1. KRbAu2 [Fm-3m], (110) surface, 8.7 Å film: GGA-PBE average nearest-neighbor distance 3.503 angstrom, z_max − z_min of the slab's atomic positions 6.072 angstrom, minimum interatomic distance 3.479 angstrom
2. InGa2Sb3 [I-4m2], (100) surface, 6.6 Å film: r²SCAN average nearest-neighbor distance 2.697 angstrom, z_max − z_min of the slab's atomic positions 5.092 angstrom, minimum interatomic distance 2.656 angstrom